Calculated properties

C15 TaV<sub>2</sub>, at 6 GPa by GGA-PBEsol → electron-phonon mass enhancement parameter λ 0.818, electron mean free path at 300 K 1.726 nm
anatase TiO2 [I41/amd], +1% biaxial strain in the (001) plane by GGA-PBEsol → unit-cell edge length a 3.811 angstrom, unit-cell edge length c 9.424 angstrom, ρ 3.876 g/cm^3, mean nearest-neighbour distance 1.943 angstrom, shortest O–neighbor distance in the first coordination shell 1.943 angstrom, largest O–ligand distance in the first coordination shell 1.974 angstrom; vs lab value: unstrained TiO2 (anatase, I41/amd): a = 3.784, c = 9.507 Å, density = 3.9 g/cm³ (specific gravity)